First-principles data

Compound	System	Method	Shortest Mg-W distance [Å]	Bader charge of the Mg solute [e]	Expansion normal to the boundary, relative to the clean one [Å]
Mg at the Σ3 (111)[1-10] symmetric tilt grain boundary in bcc W	substituting for W, 2.87 solute atoms per nm²	r²SCAN	2.91	1.58	0.01